According to r2SCAN, tetragonal AcIr2P2 (space group No. 129) has a ΔE_f of -1.02 eV atom⁻¹.
At the PBE level, orthorhombic Cs2NiP2 (space group No. 63) shows a ΔE_f of -0.48 eV atom⁻¹.
When FeTiO3 (R-3) is measured, the formation enthalpy is -1232 kJ/mol, or -2.5538 eV/atom (ilmenite, 298 K). At the PBE level, ilmenite (iron titanium trioxide) shows a ΔE_f of -2.20 eV atom⁻¹.
At the r2SCAN level, cubic perovskite BeH3K shows a ΔE_f of -0.04 eV atom⁻¹.
According to r2SCAN, Rb2MgBeF6 (space group Fm-3m) has a ΔE_f of -3.28 eV atom⁻¹.
At the r2SCAN+rVV10 level, monoclinic SeTeW (space group No. 6) shows a ΔE_f of -0.32 eV atom⁻¹.
At the r2SCAN level, Rb4Ni3Cl10 (space group I4/mmm) shows a ΔE_f of -1.62 eV atom⁻¹.
According to r2SCAN, KCuH2 (space group Fddd) has a ΔE_f of -0.20 eV atom⁻¹.
At the r2SCAN level, KCu(CO3)2 (space group R-3) shows a ΔE_f of -1.37 eV atom⁻¹.
At the r2SCAN level, Ag2ZnFe2S5 (space group Cc) shows a ΔE_f of -0.52 eV atom⁻¹.
According to PBE, hexagonal Li3Mg2Si (space group No. 194) has a ΔE_f of -0.13 eV atom⁻¹.
According to r2SCAN, InTcO4 (space group I41/a) has a ΔE_f of -1.40 eV atom⁻¹.
At the r2SCAN level, hexagonal Br2LiSc (space group No. 194) shows a ΔE_f of -1.30 eV atom⁻¹.
At the r2SCAN level, U3P3S (space group R-3) shows a ΔE_f of -1.32 eV atom⁻¹.
According to r2SCAN, trigonal In3K2Li3O7 (space group No. 157) has a ΔE_f of -1.82 eV atom⁻¹.
According to PBE, LaN2 (space group P42/mnm) has a ΔE_f of -0.87 eV atom⁻¹.
At the HSE06 level, orthorhombic CsHfO3Tl (space group No. 63) shows a ΔE_f of -2.27 eV atom⁻¹.
At the r2SCAN+rVV10 level, Ba2BiAt (space group I41/amd) shows a ΔE_f of -1.48 eV atom⁻¹.
At the PBE level, orthorhombic CsSe6U2 (space group No. 71) shows a ΔE_f of -1.09 eV atom⁻¹.
According to r2SCAN, hexagonal lutetium oxysulphide (space group No. 194) has a ΔE_f of -3.45 eV atom⁻¹.
According to r2SCAN+rVV10, rhombohedral BiGaSe2 (space group No. 166) has a ΔE_f of -0.35 eV atom⁻¹.
Experimentally, CuFe2O4 (α) has a formation enthalpy of -967.97 kJ/mol (298 K). At the r2SCAN level, monoclinic cupric ferrite (space group No. 8) shows a ΔE_f of -1.34 eV atom⁻¹.
According to r2SCAN+rVV10, TiSnF8 (space group P2/c) has a ΔE_f of -3.13 eV atom⁻¹.
According to r2SCAN, Y2BeO4 (space group Pnma) has a ΔE_f of -3.59 eV atom⁻¹.
According to r2SCAN+rVV10, KC5F3 (space group P-3) has a ΔE_f of -1.03 eV atom⁻¹.
According to r2SCAN, triclinic Co2O6SrTh (space group No. 1) has a ΔE_f of -2.47 eV atom⁻¹.
According to r2SCAN+U, monoclinic tripotassium hexafluoronickelate (space group No. 14) has a ΔE_f of -2.64 eV atom⁻¹.
According to r2SCAN, tetragonal Ni7Te4 (space group No. 115) has a ΔE_f of -0.03 eV atom⁻¹.
At the r2SCAN level, hexagonal Bi2K (space group No. 194) shows a ΔE_f of -0.32 eV atom⁻¹.
At the PBE level, cubic KrXe (space group No. 225) shows a ΔE_f of -0.02 eV atom⁻¹.
At the r2SCAN+U level, LiCoPO4 (space group Pna21) shows a ΔE_f of -2.28 eV atom⁻¹.
At the r2SCAN level, cubic AlBrCl5Cs3 (space group No. 216) shows a ΔE_f of -2.08 eV atom⁻¹.